DFT results

Within GGA-PBEsol, GaAl3P2Sb2 (space group R3m) is found to have a VRH shear modulus G of 33.34 GPa, a modulus of elasticity (Hill average) of 85.24 GPa, a second-order elastic constant C11 of 110.9 GPa, a second-order elastic constant C12 of 42.96 GPa, a second-order elastic constant C13 of 34.63 GPa and a second-order elastic constant C33 of 131.5 GPa.

Al2B4N5P (space group #146) was studied in GGA-PBEsol (remark: without LO-TO splitting), where its highest-frequency Γ mode without LO–TO splitting equals 1199 cm-1.

Within GGA-PBEsol, KNa2AuS2 (space group #58) is found to have a m_e* of 0.80 m₀.

Al4N2PAs (space group #160) was studied in HISS, where its electronic DOS in a window of about ±0.2 eV centered on the Fermi energy equals 0.025 states/eV per atom.